Formula, Space group, Case, Theory, Result
Nb2Co2GaBi, I-42d, -, r²SCAN, lattice constant a 5.888 Å; lattice constant c 11.72 Å
face-centered cubic Ni, -, "point defect W_{Ni}, 6.25% W doping", PBEsol, lattice constant a 3.493 Å; mean distance from the doped site to its 12 nearest neighbours 2.482 Å; change in volume per atom 2.683 %